{"compound": "Ga2CuAgTe3S", "space_group": "Cm", "system": "under biaxial strain of +3% in the (001) plane, other dimensions fixed", "method": "HISS", "computed band-gap energy [eV]": 0.76}
{"compound": "GeVTe3", "space_group": "R-3", "system": "using the GeCrTe3 cell parameters", "method": "HSE06 hybrid DFT", "net magnetic moment μ [μ_B/atom]": 0.40}